- interstitial H near the interface of Al2O3 on In-terminated InP(001), 0.7 Å into the amorphous Al2O3 from interface 2, the lower cation-terminated (001) face of InP against Al2O3, bonded to 1 O at charge +1, bonded to 1 In at charge -1: HSE06 (remark: one site in one model; shallow levels aren't counted; includes a wider rearrangement of the stack; its depth differs with its charge) sole stable charge state within the InP band gap 1 e